First-principles data

Within r2SCAN, Bi2Sn2Te5 [No. 164] is found to have a density ρ of 6.88 g/cc, an energy relative to competing phases of 2 meV atom⁻¹ and an energy of cohesion of 2.76 eV per atom.
LiRbSn2Te3 [No. 160] was studied in r²SCAN+rVV10, where its static εr equals 36.0.
F4PbSn [No. 39] was studied in r²SCAN+rVV10, where its minimum optical phonon frequency at q = 0 equals 33 cm^-1, its highest Γ-point phonon frequency including LO–TO splitting equals 434 cm^-1 and its lowest principal static relative permittivity equals 12.77.
Within r2SCAN, ThCr2Si2-type As2BaRh2 [No. 139] is found to have a r2SCAN plasma frequency of 4.10 eV, a r2SCAN resistivity of a square wire of width 8 nm at 300 K of 49.2 μΩ cm, a ρph(77 K) from Ziman's resistivity formula of 7.15 μΩ cm, a temperature coefficient of the phonon-limited resistivity at 300 K in r2SCAN of 0.35 % per K, an electron transport lifetime τtr at 300 K (Drude model, r2SCAN) of 7.4 fs and a ρ_max/ρ_min over crystal directions in r2SCAN of 1.19.
Au2Ba3O6 [No. 47] was studied in the Bethe-Salpeter equation (on r²SCAN's bands), where its Eb^BSE (lowest singlet exciton) equals 1.455 eV and its ΔEST equals 347.3 meV.
Within PBE, from the Fermi surface, La3Ga [Cmcm] is found to have an average plasma frequency ωp of 2.42 eV.
Measurements on F3Ga (R-3c) find a density of 4.47 g/cm³ (rhombohedral). F3Ga [No. 167] was studied in r²SCAN+U, where its density ρ equals 4.56 g/cc.
Within DD-r²SCANH with spin-orbit coupling, Ag2CdI4 [No. 121] is found to have a calculated bandgap of 3.30 eV.
MoTc3Zr2 [No. 166] was studied in PBEsol, where its total magnetic moment per atom equals 0.00 μB per atom.
AgBr6Cs2Hg [No. 139] was studied in linear response in r²SCAN, where its λ equals 0.54.
Li2SnZn [No. 216] was studied in r²SCAN+rVV10, where its enthalpy of formation equals -0.36 eV per atom.
AlAsS4 [No. 82] was studied in rev-vdW-DF2, where its total magnetic moment per atom equals 0.00 μB per atom.
Within derived from G0W0@r²SCAN (with r²SCAN's spin-orbit coupling added), HfSiTe4 [No. 36] is found to have a calculated absolute deviation of the G0W0 bandgap with spin-orbit coupling from 0.95 eV of 0.10 eV.
Within r2SCAN, PbB2O4 [R-3] is found to have a volume of 13.0 Å³/atom.
Pd2SrZn2 [No. 139] (compare: mixture) was studied in RPBE, where its volume V from the Hammer–Hansen–Nørskov functional (RPBE) equals 21.38 Å³/atom and its ΔEf (RPBE) equals -0.543 eV per atom.
PbS2 [No. 140] was studied in r2SCAN, where its volume equals 23.8 Å³/atom.
Measurements on Nb2O5 (phase not stated) find a density of 4.47 g/cm³ (theoretical (fully dense)) and a cohesive energy of 6.85 eV per atom (atomization enthalpy at 298 K, from measured heats, thermochemical cycle). Nb2O5 [No. 82] was studied in r2SCAN, where its density ρ equals 4.58 g/cc, its energy relative to competing phases equals 6 meV atom⁻¹ and its energy of cohesion equals 6.75 eV per atom.
Within r2SCAN, B12H3I9K2 [No. 146] is found to have a volume of 26.9 Å³/atom.
Within r2SCAN, CsF5Hf [No. 8] is found to have a volume of 16.7 Å³/atom.
Within a fit to the RPA's screening (on r²SCAN's bands), α-Bi2O3 [No. 14] is found to have a range-separation parameter μ of 1.30 Å⁻¹.
PbPdRb [No. 11] was studied in PBEsol, where its calculated bandgap equals 0.00 eV.
Within PBEsol, FeRuTi2 [No. 225] is found to have a total magnetic moment per atom of 0.00 μB per atom.
H3LaPd [No. 221] was studied in r2SCAN, where its enthalpy of formation equals -0.57 eV per atom.
KNa2AuTe [I4mm] was studied in the learned potential PET-MAD, at its own relaxed structure and not DFT's, where its relaxed volume (MLIP only) equals 31.08 Å³/atom, its formation energy ΔEf predicted by a machine-learned interatomic potential (MLIP) for its own relaxed structure equals -0.713 eV per atom and its MLIP E_hull (MLIP-relaxed structure) equals 167 meV atom⁻¹.